Calculated properties

[r2SCAN+rVV10] OH-terminated α-cristobalite SiO2(101) with 4.9 single Si-OH groups per nm², band of the bend of OH bonded to Hf and Si (mixed with the Si-O stretch of O bonded to Hf and Si; one mode per cell) at the reacting site before the step O-HfCl(OH)2* + H2O → O-Hf(OH)3* + HCl (earlier: HfCl4 binds at O-H and loses Cl as HCl, then H2O replaces the grafted group's Cl with OH, releasing HCl (twice)), computational cell 1.6 nm² in area (remark: such values missed their lab check in r2SCAN+rVV10): ν̃_harm = 1012 cm-1
[HSE06 ΔSCF] nitrided SiO2 on Si(001), Si atom (bonded to 4 O at 1.61 to 1.63 Å; bonded to the added O; 5.7 Å into the amorphous SiO2 from the other interface) at a Si dangling bond (backed by three O) with added OH (charge 0; 5.4 Å into the amorphous SiO2 from the interface) in a stack (remark: atoms' shifts narrowly missed their lab check; one small model of the interface; the frozen core made Si's shifts 12% too large in test molecules; includes this model's interface dipole): silicon 2p core-electron binding energy relative to its average inside the Si with the defect absent = 3.89 eV
[r2SCAN] cubic Y2O3 in Ia-3, Al on Y's site next to Zr on Y's site, in its lowest form at each charge (remark: the supercell may bias an open shell's anisotropy; unreliable, as a carrier is only weakly bound; not checked against measurements): lowest principal elastic dipole moment at charge 0 (positive sign: defect expands the lattice) = -21.3 eV, median of the three elastic dipole tensor eigenvalues for the defect with charge 0 (positive when the crystal tends to expand) = -11.1 eV, P_1 in the 0 charge state (elastic dipole principal values ordered P_1 ≥ P_2 ≥ P_3, positive for dilatation of the crystal) = -6.1 eV
[r2SCAN] W_Co at the Si-terminated CoSi2(111)/N-terminated WC-type TaN(0001) coincidence interface, solute at an Co site, 1.0 Å from the interface plane, 0.86 nm² of interface per solute atom, matching 7:12 surface unit cells, rotated 10.9°, TaN at -2.2% and -2.2% strain (remark: not checked against measurements; an idealized interface, with no sites tried inside the TaN; a lower structure may exist; the clean interface may be only metastable): segregation energy from its most stable form, off the lattice sites beside an empty Co site, in bulk CoSi2 (negative if bound) = -2.43 eV
[harmonic transition-state theory on r2SCAN+rVV10//rev-vdW-DF2] surface reaction CHCHCCHCHCHCC* + O* ⟶ CHCHCCCHCHCC* + OH* on the Rh(100) slab (remark: the same calculation in rev-vdW-DF2 missed its lab check on barriers): base-10 logarithm of the per-site forward rate constant in s⁻¹ at 200 °C and unit coverages = -1.7, base-10 logarithm of the per-site forward rate constant in s⁻¹ at 300 °C and unit coverages = 0.8, base-10 logarithm of the per-site forward rate constant in s⁻¹ at 400 °C and unit coverages = 2.6, log₁₀(k_−1/s⁻¹), reverse step, per site with θ = 1 for each reacting adsorbate, T = 300 °C = 2.4
[rev-vdW-DF2] CH2(ads) on PF3-precovered Mo(110) with a PF3 areal density of 3.6 × 10^14 cm⁻², slab area 1.12 × 10⁻¹⁴ cm² per cell: minimum adsorbate–surface C–Mo distance = 2.18 Å, minimum adsorbate–surface H–Mo distance = 2.02 Å, longest intra-adsorbate C-H bond length = 1.16 Å
[r2SCAN+rVV10] Nb(110) surface carrying 4.3 adsorbed nitrogen atoms per nm², with no termination before adsorption, reaction NH3(g) → N(surface) + 3/2 H2(g), periodic surface cell, 0.92 nm² in area (remark: this method missed its lab check): mean ΔE_rxn from zero up to this coverage = -2.08 eV
[ωB97M-V on a saddle from the learned potential OrbMol-v2] gas-phase oxidative addition Rh(C2H4)Cp + Cl2 → Rh(C2H4)CpCl2 (remark: not checked against measurements; DFT didn't confirm this saddle): relative electronic energy ΔE of the singlet TS (separated reactants as zero) = -126.2 kJ/mol
[r2SCAN+rVV10//rev-vdW-DF2] Co(TMEDA)Cl2* + B* → Co(TMEDA)Cl* + BCl* on Co(0001), tmeda: tetramethylethylenediamine (remark: the same calculation in rev-vdW-DF2 missed its lab check; a bond is so stretched that an adsorbate may be little more than its pieces; its magnetic state may differ from rev-vdW-DF2's; the path may not begin at the reactant's pose; only an estimate, as no saddle converged; further bonds break past the saddle): energy barrier measured from the isolated adsorbed reactants = 1.23 eV
[r2SCAN] monoclinic ZrO2 (zirconium dioxide) in P2_1/c, no. 14, baddeleyite-type, a < b < c setting, β = 99°, fully relaxed uniaxial tension in the [100] direction: smallest Christoffel matrix eigenvalue ρv² over all directions at 11.9% tensile strain = 29.1 GPa
[r2SCAN] NbN in P-6m2, dissolved In, rich limits set by the pure elements or spontaneous vacancies, ignoring other compounds (remark: this method missed its lab check): equilibrium activation energy for diffusion by the Nb vacancy mechanism, relative to its most stable site (Nb-rich limit) = 6.25 eV, equilibrium activation energy Q for diffusion via N vacancies in the Nb-rich limit, measured from its lowest-energy site = 9.48 eV, equilibrium activation energy Q for diffusion via Nb vacancies in the N-rich limit, measured from its lowest-energy site = 3.59 eV, equilibrium activation energy for diffusion by the N vacancy mechanism, relative to its most stable site (N-rich limit) = 17.45 eV
[PBEsol on HSE06 geometries] cubic indium(III) oxide, titanium substitutional on indium adjacent to a nitrogen substitutional on oxygen (TiIn–NO), charge +3, spin 1/2, on the In site with 6 O at a mean 2.19 Å, about C1 symmetry, nucleus: In with 5 O at 2.10 to 2.16 Å, 3.53 Å from the atom with the most spin (remark: the isotropic part lacks core polarization): ¹¹⁵In isotropic hyperfine constant = 16.8 MHz, axial hyperfine parameter b for indium-115 (with A∥ = a + 2b) = 2.82 MHz
[DD-PBE0 on HSE06 geometries] cubic gallium(III) phosphide, magnesium substitutional on gallium adjacent to a magnesium substitutional on gallium (MgGa–MgGa), charge -1, spin 1/2, about C2v symmetry, nucleus: Ga with 4 P at 2.33 to 2.37 Å, 4.47 Å from the atom with the most spin, mean of 4 alike (remark: probably depends on the cell's size; the isotropic part lacks core polarization): Fermi contact term for ⁶⁹Ga = -16.3 MHz, dipolar hyperfine coupling T(⁶⁹Ga) (A∥ = A_iso + 2T) = -0.55 MHz
[LAK + Landauer transport] Co on the Ni site at the (011) twin boundary in MnP-type NiSi, 1.51 solute atoms/nm² (remark: the same calculation in r2SCAN missed its lab check on pure metals' clean boundaries; the solute hardly binds there; the solute's site lies off the boundary plane; may not be converged): additional specific resistance due to the solute = 0.45 fΩ m², resistance–area product (RA) = 2.34 fΩ m², average electron reflection coefficient = 56.7 %, Landauer G/A = 0.2424 ×10¹⁵ S/m²
[r2SCAN] amorphous indium gallium zinc oxide with an atomic ratio of In:Ga:Zn = 2:1:3, O atom (bonded to 1 In, 1 Ga and 2 Zn; 3.03 Å from the defect) at an O vacancy holding two H (charge 0; as two H on metals; the missing O was bonded to 2 In and 2 Zn; nearest metals In at 2.2 Å, In at 2.2 Å, Zn at 2.4 Å, Zn at 3.1 Å and Zn at 3.1 Å) (remark: not checked against measurements; a learned potential made the glass; with the core hole its sign may differ): initial-state O 1s core-level shift (CLS) from the mean O binding energy in the defect-free film = 0.94 eV, initial-state O 1s core-level shift (CLS) from the same atom's binding energy in the pristine structure = 0.16 eV
[harmonic transition-state theory on optB88-vdW//rev-vdW-DF2] the reaction AlCpI2* → AlI2* + (Cp)* on Al/Rh-terminated RhAl(110) (remark: the same calculation in rev-vdW-DF2 missed its lab check on barriers; an adsorbate's ring lies on the surface, and has nearly left its metal; the barrier may be far too high, as the path may not begin at the reactant's lowest pose; only an estimate, as no saddle converged): log₁₀ of the forward rate constant k_f (s⁻¹) at 200 °C = 9.1, log₁₀ of the forward rate constant k_f (s⁻¹) at 300 °C = 9.7, log₁₀ of the forward rate constant k_f (s⁻¹) at 400 °C = 10.1
[r2SCAN] orthorhombic IrSi (iridium monosilicide) in Pnma, no. 62, diffusion of interstitial nickel, lattice parameters b < a < c (remark: not checked against measurements): diffusion barrier along [010] = 1.96 eV, barrier to long-range 3D migration = 2.46 eV, highest saddle-point energy along the Ni diffusion path relative to bulk Ni = 2.77 eV
[r2SCAN+rVV10] tetragonal (P42/nmc) HfO2 co-doped with 6.25 at.% Sr and 6.25 at.% Mo (cation basis), fully relaxed, single Hf28Sr2Mo2O64 SQS (remark: not checked against measurements; the tetragonal cell is distorted, and is tetragonal only on average): smallest pseudocubic lattice constant = 5.092 Å, pseudocubic lattice parameter b_pc, with a_pc ≤ b_pc ≤ c_pc = 5.123 Å, maximum pseudocubic lattice parameter = 5.175 Å
[ωB97M-V/SMD//B3LYP-D4] the first intermediate in the aqueous cleavage of the Sc-O bond of ScF2(H2O)-OSc(OH)2(H2O) (a cluster model of Sc2O3) by F⁻, 3 further explicit waters, etchant at 1 mol/L, a path on which the metal first binds the new group; at this point: with the bond whole and a new group other than water on the metal: Wiberg bond index of the Sc–O bond to the leaving group = 0.41, net atomic charge of the scandium centre from intrinsic atomic orbitals = 1.40 e, partial charge on the leaving oxygen from intrinsic atomic orbital analysis = -0.88 e
[PBEsol at r2SCAN's lattice] wurtzite AlN in P63mc, C on N's site next to interstitial H, charge +1, Cs symmetry: carbon–hydrogen bond distance in the defect center = 1.119 Å
[HISS] near-interface C_Si defect in SiO2/4H-SiC(11-20), 2.3 Å into the 4H-SiC from interface 1, at a site bonded to 4 C, Fermi level at the VBM of 4H-SiC, against graphite and Si (remark: one site in one model; not checked against measurements): defect formation energy in charge state +1 = 3.88 eV, defect formation energy in charge state 0 = 3.88 eV
[r2SCAN ΔSCF on r2SCAN+rVV10 geometries] hydroxylated monoclinic HfO2(001), with 7.6 bridging OH per nm², Hf atom (bonded to 3 N and 2 C, and to 2 O of the surface) of intact adsorbed HfCp(NMe2)3, coverage 0.95 per nm² (remark: its lab check passed, but had no case like this; partly dissociated, with a bond stretched by over 18%; its calibration, in a metal, may not carry over; at best metastable, as a reacted form is lower; less sure for a transition metal in a compound): BE(Hf 4f7/2) relative to E_vac of the surface prior to adsorption (single-line experimental calibration) = 20.70 eV
[r2SCAN with semicore states] amorphous InGaO_x (In/Ga = 1/2), O atom (bonded to 2 In and 2 Ga at 1.94 to 2.36 Å), sample 7, generated by quenching, no defect introduced (remark: such values missed their lab check; a learned potential made the glass; the sign means little, as η is near 1): C_Q (e²qQ/h) of ¹⁷O = -2.32 MHz
[r2SCAN with HSE06 band edges] MgAl2O4 spinel in Fd-3m, Sr on Mg's site, in the growth that favours it most, with chemical potentials relative to the elements of -5.35 eV for Sr and -4.89 eV for Mg (remark: not checked against measurements): defect formation energy of the 0 charge state for E_F at the valence band edge = 2.71 eV, defect formation energy with E_F halfway between the VBM and CBM = 2.71 eV